First-principles data

Formula & Symmetry & Case & Theory & Remark & Result \\
\hline
alpha-quartz SiO2 & P3221 & Os on Si's site, in its lowest form at each charge & DD-r2SCAN & the spin is unsure; not checked against measurements & relaxation volume (charge 0) 8.8 Å³; slope of the formation energy with tensile biaxial strain in the (001) plane (charge 0) -8 meV/%; slope of the formation energy with tensile strain under uniaxial stress along [100] (charge 0, minimum over orientations) -26 meV/%; slope of the formation energy with tensile strain under uniaxial stress along [100] (charge 0, maximum over orientations) 23 meV/% \\
a-InGaZnO$_{4}$ cooled at a rate of 270 × 10¹² K/s & - & In atom (bonded to 5 O; to 4 O without the defect; 2.63 Å from the defect) at interstitial H (charge -1; as a hydroxyl; nearest metals Zn at 2.2 Å, Zn at 2.3 Å, In at 2.5 Å, In at 2.6 Å and In at 2.7 Å) & LAK on r2SCAN geometries & such values missed their lab check, which had only other elements; a learned potential made the glass; metals trap two of the electrons, and in HSE06 such forms are almost never as stable as charge +1; includes a lasting rearrangement of the glass & quadrupole coupling C_Q of ¹¹⁵In 269 MHz \\